Simulation summary

DFT-PBEsol gives the (061) surface of Mn2AlB2 MAB phase in Cmmm a γ<sub>surf</sub> of 2.71 J m-2. r2SCAN+rVV10 gives the (0001) surface of Cs2Pt3HfTe6 in R-3m a γ<sub>surf</sub> of 0.17 J m-2. DFT-r2SCAN predicts that a (112) slab of tetragonal beryllium hydride (BeH<sub>2</sub>) in I-42d has a γ<sub>surf</sub> of 0.43 J m-2. DFT-r2SCAN predicts that orthorhombic Gd<sub>6</sub>Si<sub>3</sub>B (100) in Amm2 has a γ<sub>surf</sub> of 1.17 J m-2. DFT-r2SCAN predicts that monoclinic Mo<sub>4</sub>TaTiSc<sub>4</sub>C<sub>10</sub> (10-3) in P2/m has a γ<sub>surf</sub> of 2.14 J m-2. r2SCAN+rVV10 gives orthorhombic Zn<sub>2</sub>PI (110) in Pna2<sub>1</sub> a γ<sub>surf</sub> of 0.53 J m-2. r2SCAN+rVV10 gives rhombohedral Zn<sub>2</sub>LuLiTe<sub>4</sub> (0001) in R3m (remark: may be polar) a γ<sub>surf</sub> of 0.72 J m-2. r2SCAN+rVV10 gives the (112) surface of Cs2AgGaBr4Cl2 in I4/mmm a γ<sub>surf</sub> of 0.24 J m-2. DFT-r2SCAN gives orthorhombic WLaB<sub>4</sub> (130) in Cmmm a γ<sub>surf</sub> of 2.11 J m-2. DFT-r2SCAN gives rhombohedral Ta<sub>7</sub>Ca<sub>6</sub>N<sub>14</sub> (0001) in R-3 a γ<sub>surf</sub> of 1.35 J m-2. DFT-r2SCAN gives the (110) surface of Pd6Zn7 in Immm a γ<sub>surf</sub> of 1.30 J m-2. r2SCAN+rVV10 gives triclinic TcReSe<sub>2</sub>S<sub>2</sub> (11-2) in P-1 a γ<sub>surf</sub> of 0.71 J m-2. r2SCAN+rVV10 predicts that rhombohedral arsenic(III) telluride (0001) has a γ<sub>surf</sub> of 0.18 J m-2. r2SCAN+rVV10 predicts that the (0001) surface of Ba2Cu3 in R-3m has a γ<sub>surf</sub> of 0.33 J m-2. r2SCAN+rVV10 gives tetragonal InCd (110) in P4/mmm a γ<sub>surf</sub> of 0.63 J m-2. DFT-r2SCAN predicts that orthorhombic Mo<sub>2</sub>NH<sub>2</sub> (010) in Fdd2 (remark: perhaps lowered by a distortion) has a γ<sub>surf</sub> of 0.12 J m-2. r2SCAN+rVV10 predicts that orthorhombic RhPS (010) in Pca2<sub>1</sub> has a γ<sub>surf</sub> of 1.16 J m-2. DFT-r2SCAN predicts that tetragonal ordered Ta<sub>0.25</sub>Nb<sub>0.75</sub>BO<sub>4</sub> (112) in P-4m2 has a γ<sub>surf</sub> of 1.00 J m-2. DFT-r2SCAN predicts that monoclinic WK<sub>3</sub>N<sub>3</sub> (22-1) in C2/m has a γ<sub>surf</sub> of 0.42 J m-2. DFT-r2SCAN gives monoclinic In<sub>10</sub>CdCo<sub>5</sub> (101) in Pm a γ<sub>surf</sub> of 0.80 J m-2. r2SCAN+rVV10 predicts that triclinic W<sub>4</sub>Al<sub>3</sub>CoY<sub>4</sub>O<sub>24</sub> (100) in P1 (nonmagnetic calculation) (remark: may be polar) has a γ<sub>surf</sub> of 2.10 J m-2. DFT-r2SCAN gives orthorhombic ScMgNaTeSe<sub>2</sub> (010) in Imm2 a γ<sub>surf</sub> of 0.29 J m-2. r2SCAN+rVV10 predicts that the (110) surface of HgCd3Se4 in Pmn21 has a γ<sub>surf</sub> of 0.38 J m-2. DFT-r2SCAN gives orthorhombic Cu<sub>8</sub>GeS<sub>6</sub> (012) in Pmn2<sub>1</sub> (remark: may be polar) a γ<sub>surf</sub> of 0.33 J m-2.